Calculated properties

Task: estimate the the learned potential PET-MAD, at its own relaxed structure and not DFT's result for Y2TcO5 (space group No. 12).
Answer: MLIP-relaxed volume 13.10 Å^3/atom, MLIP formation energy (MLIP-relaxed structures) -3.053 eV atom⁻¹ and formation energy with respect to competing phases, with relaxations and energies from the same ML interatomic potential 0.0 meV per atom

Task: estimate the the learned potential PET-MAD, at its own relaxed structure and not DFT's result for Sc3Zr3C2S4 (space group No. 156).
Answer: MLIP-relaxed volume 16.22 Å^3/atom, MLIP formation energy (MLIP-relaxed structures) -1.674 eV atom⁻¹ and formation energy with respect to competing phases, with relaxations and energies from the same ML interatomic potential 84 meV per atom

Task: estimate the the learned potential PET-MAD, at its own relaxed structure and not DFT's result for Th2RhBi2 (space group No. 224).
Answer: MLIP-relaxed volume 30.32 Å^3/atom, MLIP formation energy (MLIP-relaxed structures) -0.833 eV atom⁻¹ and formation energy with respect to competing phases, with relaxations and energies from the same ML interatomic potential 66 meV per atom

Q: What does the learned potential PET-OMATPES, at its own relaxed structure and not DFT's give for RbNiSbF6 (space group P-1)?
A: The MLIP-relaxed volume is 18.17 Å^3/atom, the MLIP formation energy (MLIP-relaxed structures) is -2.533 eV atom⁻¹ and the formation energy with respect to competing phases, with relaxations and energies from the same ML interatomic potential is 72 meV per atom.

Task: estimate the the learned potential PET-MAD, at its own relaxed structure and not DFT's result for RbSi3BO8 (space group No. 1).
Answer: MLIP-relaxed volume 14.10 Å^3/atom, MLIP formation energy (MLIP-relaxed structures) -2.867 eV atom⁻¹ and formation energy with respect to competing phases, with relaxations and energies from the same ML interatomic potential 24 meV per atom

Q: What does the learned potential PET-MAD, at its own relaxed structure and not DFT's give for K2CuPd2O4 (space group No. 8)?
A: The MLIP-relaxed volume is 13.52 Å^3/atom, the MLIP formation energy (MLIP-relaxed structures) is -0.929 eV atom⁻¹ and the formation energy with respect to competing phases, with relaxations and energies from the same ML interatomic potential is 75 meV per atom.

Task: estimate the the learned potential PET-MAD, at its own relaxed structure and not DFT's result for Sc7As3 (space group P63mc).
Answer: MLIP-relaxed volume 21.02 Å^3/atom, MLIP formation energy (MLIP-relaxed structures) -1.001 eV atom⁻¹ and formation energy with respect to competing phases, with relaxations and energies from the same ML interatomic potential 3 meV per atom

Task: estimate the the learned potential PET-OMATPES, at its own relaxed structure and not DFT's result for RbCr2NSe2 (space group No. 123).
Answer: MLIP-relaxed volume 20.06 Å^3/atom, MLIP formation energy (MLIP-relaxed structures) -0.954 eV atom⁻¹ and formation energy with respect to competing phases, with relaxations and energies from the same ML interatomic potential 108 meV per atom

Task: estimate the the learned potential PET-MAD, at its own relaxed structure and not DFT's result for NaPaO3 (space group No. 204).
Answer: MLIP-relaxed volume 14.60 Å^3/atom, MLIP formation energy (MLIP-relaxed structures) -3.413 eV atom⁻¹ and formation energy with respect to competing phases, with relaxations and energies from the same ML interatomic potential 9 meV per atom

Task: estimate the the learned potential PET-OMATPES, at its own relaxed structure and not DFT's result for CaEuBeO3 (space group No. 40).
Answer: MLIP-relaxed volume 12.72 Å^3/atom, MLIP formation energy (MLIP-relaxed structures) -2.954 eV atom⁻¹ and formation energy with respect to competing phases, with relaxations and energies from the same ML interatomic potential 138 meV per atom

Q: What does the learned potential PET-OMATPES, at its own relaxed structure and not DFT's give for Ti3NiAl3Si2 (space group No. 189)?
A: The MLIP-relaxed volume is 14.47 Å^3/atom, the MLIP formation energy (MLIP-relaxed structures) is -0.608 eV atom⁻¹ and the formation energy with respect to competing phases, with relaxations and energies from the same ML interatomic potential is 78 meV per atom.

Task: estimate the the learned potential PET-MAD, at its own relaxed structure and not DFT's result for ThAg2P2 (space group No. 164).
Answer: MLIP-relaxed volume 21.08 Å^3/atom, MLIP formation energy (MLIP-relaxed structures) -0.794 eV atom⁻¹ and formation energy with respect to competing phases, with relaxations and energies from the same ML interatomic potential -30 meV per atom